Q: What does HSE06 hybrid DFT give for tetragonal CoMn [P4/mmm, no. 123]?
A: The computed band gap is 0.00 eV.

Q: What does HSE06 hybrid DFT give for trigonal SrPb2N2 [P-3m1, no. 164]?
A: The computed band gap is 1.12 eV.

Task: estimate the SCAN0 result for tetragonal NaAgCrO4 [I-4, no. 82].
Answer: computed band gap 3.99 eV

Q: What does mBEEF give for rock salt BaS [Fm-3m, no. 225] ((111)-plane biaxial strain: +0.8%)?
A: The computed band gap is 2.97 eV.
In experiments on unstrained BaS (Fm-3m), the band gap is 4.0 eV.

Q: What does HSE06 hybrid DFT give for MgBeZn4Se6 [P3m1]?
A: The computed band gap is 2.74 eV.

Q: What does r2SCAN meta-GGA give for tetragonal ZrAlNi6 [P4/mmm, no. 123]?
A: The computed band gap is 0.00 eV.

Q: What does evGW0@r2SCAN give for tetragonal KGaTe2 [I-42d, no. 122]?
A: The computed band gap is 2.73 eV.

Q: What does SG4 give for monoclinic NiAg2CuSn4 [C2/m, no. 12]?
A: The computed band gap is 0.00 eV.

Q: What does r2SCAN meta-GGA give for monoclinic Y6ScGaN8 [P2/m, no. 10] ((001)-plane biaxial strain: -3%)?
A: The computed band gap is 0.63 eV.

Q: What does HSE06 hybrid DFT give for monoclinic Cd2Hg3S2Se3 [Cm, no. 8] (under biaxial strain of -3.6% in the (100) plane, other dimensions fixed)?
A: The computed band gap is 0.73 eV.

Q: What does WC give for rhombohedral Hf2Zr2N3 [R3m, no. 160]?
A: The computed band gap is 0.00 eV.

Task: estimate the MS-B86bl result for tetragonal Sc5Pt4Ga [P4/mmm, no. 123].
Answer: computed band gap 0.00 eV